Simulation summary

r2SCAN+rVV10 run on single Sr atom on suspended single-layer 1T-PtS2 with one V_S in the top face, where it lands from below finished: Bader charge of Sr = 1.55 e, Hirshfeld moment of Sr = 0.00 μB, net spin moment = 0.0 μB, shortest Sr-S distance = 2.75 Å, shortest Sr-Pt distance = 3.06 Å